Formula & Space group & Functional & rms displacement u$_{rms}$ of Na along [100] at T = 298 K [Å] & Root mean square displacement (RMSD) of Na along the crystallographic b axis at 298 K [Å] & rms thermal displacement of Na atoms parallel to c at 298 K [Å] & rms displacement u$_{rms}$ of H along [100] at T = 298 K [Å] & Root mean square displacement (RMSD) of H along the crystallographic b axis at 298 K [Å] & rms thermal displacement of H atoms parallel to c at 298 K [Å] \\
\hline
Na$_2$H$_2$P$_2$O$_6$·6H$_2$O & C2/c, No. 15 & r²SCAN+rVV10 & 0.130 & 0.128 & 0.143 & 0.183 & 0.183 & 0.180 \\